DFT results

| crystal | system | functional | remark | result |
|---|---|---|---|---|
| hydroxylated monoclinic HfO2(-111) surface with terminal and bridging OH densities of 2.3 and 2.3 nm⁻², respectively | reaction O-H* + Sn(NMe2)4 → O-Sn(NMe2)3* + HNMe2 (first ligand exchange), in-plane supercell area 1.31 nm² | r2SCAN+rVV10 | - | ZPE(TS) − ZPE(adsorbed state) -0.08 eV; ZPE correction to the transition state energy, referenced to the separated reactants -0.05 eV; ZPE shift of the initial-state adsorption energy (before reaction) 0.04 eV; ZPE(separated products) − ZPE(separated reactants) 0.01 eV |
| dissociation of adsorbed CH3Cl into CH3* and Cl* on Si-terminated t-WSi2(112) (tetragonal) | - | r2SCAN+rVV10//rev-vdW-DF2 | not checked against measurements | ΔE_rxn (species adsorbed separately) -2.71 eV |
| gaseous IrF5 | name: iridium pentafluoride | ωB97M-V//ωB97X-D3(BJ) | - | energy change on structural relaxation of the cation after vertical ionization -0.32 eV; energy change of the anion on relaxation from the neutral geometry -0.49 eV |
| amorphous Ga2O3 | O atom (neighbours Ga at 1.84 Å (which has 4 O), Ga at 1.95 Å (4 O), Ga at 2.06 Å (5 O); 3.09 Å from the defect) at an O vacancy holding one H (charge 0; as H on metal; the missing O was bonded to 3 Ga; nearest metals Ga at 1.6 Å, Ga at 2.0 Å, Ga at 2.1 Å, Ga at 3.3 Å and Ga at 3.4 Å) | DFT-r2SCAN | a learned potential made the glass; this form is never the stable one in HSE06 | s-projected atomic spin population (PAW sphere) 0.006 electrons; p spin population ρp inside the atom's PAW sphere 0.038 electrons |
| a-InGaZnO (In:Ga:Zn = 5:1:6) | In atom (neighbours O at 2.07, 2.15, 2.19, 2.19, 2.20 and 2.48 Å; nearest metal Zn at 2.91 Å; 5.59 Å from the defect) at an O vacancy holding one H (charge 0; as H on metal; the missing O was bonded to 2 In and 2 Zn; nearest metals In at 2.0 Å, Zn at 2.0 Å, In at 2.2 Å, Zn at 2.7 Å and Ga at 3.6 Å) | LAK on r2SCAN geometries | a learned potential made the glass; this form is never the stable one in HSE06 | s-projected atomic spin population (PAW sphere) 0.001 electrons; p spin population ρp inside the atom's PAW sphere 0.002 electrons; d-orbital spin population in the atom's PAW sphere 0.001 electrons |
| breaking of the silicon-silicon bond in Si(OH)2F-SiH3 (a molecular model of silicon) by liquid water | +3 explicit H2O, pure H2O, associative | r2SCAN-D4/SMD//B3LYP-D4 | this method missed its lab check | overall free-energy barrier ΔG‡ (25 °C, largest climb from the reactants or any earlier minimum) 76.4 kJ/mol; log₁₀(k_TST/s⁻¹) per bond (pure H₂O, 25 °C) -0.6 |
| gas-phase reaction InCl2(NEtMe) → InHCl2 + MeN=CHMe | - | PBE0-D3(BJ) | - | transition-state imaginary wavenumber (magnitude) 892 cm⁻¹; transition-state C-H bond length (bond being broken) 1.604 angstrom; transition-state In-N bond length (bond being broken) 2.179 angstrom; internuclear distance of the partially formed In-H bond in the activated complex 1.909 angstrom |
| surface reaction BH2Br_ads → BHBr_ads + H_ads on single-crystal Mo(110) | - | r2SCAN+rVV10//rev-vdW-DF2 | not checked against measurements | ΔE_rxn (species adsorbed separately) -0.07 eV |